Formula	Case	Functional	Remark	Result
amorphous Al2O3 with 7.2 OH per nm²	reaction C11H19O2* + H2 → Hthd + H* at a full inhibitor layer of 2,2,6,6-tetramethyl-3,5-heptanedione (enol) (bound by Hthd + OH* → C11H19O2* + H2O; 1.8 per nm²), 1.11 nm² cell	r2SCAN+rVV10	crowded by its periodic images; one patch of a glass that a learned potential made; the slab has a lower form	qB(reacting Al, TS) from Bader charge analysis 2.58 e
NiAl(110) (clean surface)	reaction Hf(OtBu)4 → Hf(OtBu)3* + OtBu* (Hf(OtBu)4 = tetrakis(tert-butoxo)hafnium), 0.92 nm² cell	r2SCAN+rVV10	crowded by its periodic images; the saddle may be that of another motion	qB(reacting Al, TS) from Bader charge analysis 1.84 e; qB(reacting Hf, TS) from Bader charge analysis 2.37 e; qB(reacting O, TS) from Bader charge analysis -1.35 e